DFT results

Crystal, Theory, Magnetization M [μ_B/atom]
wurtzite lanthanum mononitride, GGA-PBE, 0.00
cubic elpasolite cesium lanthanum lithium bromide, HSE06, 0.00